Within TM, Lu3ScCS3 in Amm2 (remark: doubtful: it includes the strain energy of another functional's geometry) is found to have a ΔE_mix vs. Cmmm Sc4CS3 and Cmmm Lu4CS3 of 9.972 meV per atom.